DFT results

NaYAsBr (space group R3m), +2% equibiaxial strain in (0001), other strain components zero by WC => computed bandgap 2.08 eV